When GaB2N2As (P3m1) (at 2.5 GPa) is calculated with DFT (PBEsol), the volume strain ε$_V$ is -1.294 %.

We ran DFT (r2SCAN) on a nanosheet of GeSnSe$_4$ (+1.6% biaxial strain in its plane) and found that its CBM depth below vacuum is 5.73 eV.

We ran DFT (PBE) on Zr2TiSnS8 (C2/m) (+2.4% biaxial strain in the (100) plane, other dimensions held) and found that its strain energy per atom is 7.022 meV/atom and its mean in-plane stress (negative in compression) is 1.893 GPa.

When SbB3N4 (Pm) (on the lattice of AlB3N4) is calculated with rev-vdW-DF2, the N(E) within ~0.2 eV of E$_F$ is 0.091 states/eV per atom.

When rhombohedral Mg$_2$STe (R3m) is calculated with DFT (PBEsol), the G$_{Hill}$ is 14.39 GPa, the VRH Young's modulus is 38.94 GPa, the stiffness matrix element C11 is 68.31 GPa, the stiffness matrix element C12 is 33.03 GPa and the stiffness matrix element C13 is 29.66 GPa.

We ran PBE+D3(BJ) on monoclinic HgAsSe$_3$ (C2/m) and found that its cell volume per atom is 25.8 Å³/atom.

We ran DFT (PBEsol) on monoclinic Na$_2$TaNbO$_6$ (C2) (remark: doubtful) and found that its CBM effective mass is 2.45 mₑ.

We ran DFT (LDA) on orthorhombic PdNiGeSi (Pmc2$_1$) (-1.2% uniaxial strain along [100]) and found that its cell volume per atom is 13.5 Å³/atom.